First-principles data

compound & method & remark & electron barrier [eV] & hole barrier [eV] \\
\hline
Pnnm Pd2B(101) on top of P63mc InN(10-10) & r2SCAN+rVV10 with HSE06 band edges & this method failed a lab check: a barrier's change between two metals on one substrate & -0.495 & 1.18 \\
Pnma Co2Si(001) on top of F-43m ZnTe(110) & r2SCAN+rVV10 with HSE06 band edges & this method failed a lab check: a barrier's change between two metals on one substrate & 0.940 & 1.09 \\
film of Tl on Si(100) & r2SCAN with HSE06 band edges & - & 0.662 & 0.457 \\
Pm-3m TiIr3(110) on top of Pnma Ca2GeO4(010) & r2SCAN+rVV10 with HSE06 band edges & this method failed a lab check: a barrier's change between two metals on one substrate & 0.976 & 4.48 \\